CCSD(T)//ωB97X-D3(BJ) run on dissociative attachment process e + CH3Cl → H⁻ + CH2Cl in the gas phase (remark: not checked against measurements) finished: thermochemical onset at 0 K = 3.49 eV